Computed values

r2SCAN ΔSCF run on m-hafnium dioxide, substitutional As on the O site, charge +1, on the O site with 3 Hf at 2.04 to 2.14 Å, atom: Hf with 6 O at 2.08 to 2.23 Å and 1 As at 2.50 Å, 2.4 Å from the defect (remark: such values missed their lab check, which had only other elements; the frozen core may make Hf's shifts 10 to 20% too large; less sure, as charge may have moved towards the hole) finished: Hf 4f core-level shift relative to the perfect crystal = -0.34 eV, final-state term of the Hf 4f CLS (referenced to the defect-free bulk) = -0.32 eV
LAK ΔSCF on r2SCAN geometries run on TiN(001)/amorphous HfO2/TiN(001) with an excess of 5.2 O atoms nm⁻², Hf atom (bonded to 7 O at 2.04 to 2.27 Å; bonded to the added O; 3.2 Å into the amorphous HfO2 from the electrode's outer plane) at interstitial O (1.5 Å into the amorphous HfO2 from the electrode's outer plane) in a stack (remark: atoms' shifts narrowly missed their lab check; one small model of the interface; the stack has a lower, rebuilt form; includes a wider rearrangement of the stack; atoms move off their sites; the frozen core made Hf's shifts 21% too large in test molecules) finished: ΔBE (Hf 4f, same atom, with defect minus without) = -0.15 eV
PBEsol ΔSCF on HSE06 geometries run on amorphous HfO2 on amorphous In2O3, Hf atom (bonded to 6 O at 2.04 to 2.33 Å; 1.9 Å from the defect's centre; 0.4 Å into the amorphous HfO2 from the interface) at an O vacancy with added 2 H (charge +4; 0.3 Å into the amorphous In2O3 from the interface) in a stack (remark: atoms' shifts narrowly missed their lab check; one small model of the interface; includes a wider rearrangement of the stack; atoms move off their sites; the passivant doesn't stay bonded at the defect; the frozen core made Hf's shifts 21% too large in test molecules) finished: ΔBE(Hf 4f) vs. the interior mean of defect-free amorphous HfO2 = 0.34 eV, Hf 4f ΔBE (initial-state part, ref. mean BE inside a-HfO2 without the defect) = 0.37 eV, final-state term in ΔEB(Hf 4f), taking the interior mean of the defect-free amorphous HfO2 as zero = -0.03 eV
PBEsol ΔSCF on HSE06 geometries run on o-HfO2(100)/a-SiO2 heterostructure, Hf atom (bonded to 6 O at 2.04 to 2.28 Å; 0.9 Å into the orthorhombic HfO2 from the interface) in a stack (remark: atoms' shifts narrowly missed their lab check; one small model of the interface; the frozen core made Hf's shifts 21% too large in test molecules) finished: shift in hafnium 4f binding energy from the average for atoms inside the orthorhombic-phase HfO2 = 0.48 eV, initial-state part of the Hf 4f shift (relative to the mean line inside the orthorhombic HfO2) = 0.31 eV, final-state (screening) part of the Hf 4f shift (relative to the mean line inside the orthorhombic HfO2) = 0.17 eV
r2SCAN ΔSCF on HSE06 geometries run on orthorhombic Hf0.5Zr0.5O2(100) on amorphous SiO2, Hf atom (bonded to 7 O at 1.91 to 2.48 Å; 2.2 Å from the defect's centre; 1.1 Å into the orthorhombic Hf0.5Zr0.5O2 from the interface) at an O vacancy (charge +2; 1.8 Å into the orthorhombic Hf0.5Zr0.5O2 from the interface) in a stack (remark: atoms' shifts narrowly missed their lab check; one small model of the interface; the alloy is an ordered stand-in; the frozen core made Hf's shifts 21% too large in test molecules) finished: core-level Hf 4f binding-energy shift (relative to the mean line inside the orthorhombic Hf0.5Zr0.5O2 without the defect) = 0.68 eV
PBEsol ΔSCF on HSE06 geometries run on a-HfO2 on a-Al2O3, Hf atom (bonded to 6 O at 2.04 to 2.24 Å; 2.3 Å from the defect's centre; 3.7 Å into the amorphous HfO2 from the interface) at an O vacancy (charge +1; spin moment 1 μB; 4.1 Å into the amorphous HfO2 from the interface) in a stack (remark: atoms' shifts narrowly missed their lab check; one small model of the interface; the mean of any spin-split line; includes a wider rearrangement of the stack; includes a move of the unpaired electrons, which photoemission may not show; the frozen core made Hf's shifts 21% too large in test molecules) finished: ΔBE (Hf 4f, same atom, with defect minus without) = -0.42 eV
HSE06 ΔSCF on r2SCAN geometries run on HfZrO4 (Pc), interstitial H next to interstitial H, polar orthorhombic phase, Hf and Zr in alternate (001) planes, charge 0, atom: Hf with 7 O at 2.08 to 2.26 Å and 1 H at 2.43 Å, 2.4 Å from the defect (remark: such values missed their lab check, which had only other elements; the frozen core may make Hf's shifts 10 to 20% too large) finished: Hf 4f core-level shift relative to the perfect crystal = 0.15 eV
PBEsol ΔSCF on HSE06 geometries run on a-HfO2 on a-InGaZn4O7, Hf atom (bonded to 7 O at 2.05 to 2.31 Å; 0.5 Å into the amorphous HfO2 from the interface) in a stack (remark: atoms' shifts narrowly missed their lab check; one small model of the interface; the frozen core made Hf's shifts 21% too large in test molecules) finished: Hf 4f binding energy shift relative to the average inside the amorphous HfO2 = -0.25 eV, initial-state Hf 4f core-level shift with respect to the average line position inside the a-HfO2 = -0.23 eV, electronic relaxation contribution to the Hf 4f BE shift from the average over interior hafnium atoms of the amorphous HfO2 = -0.02 eV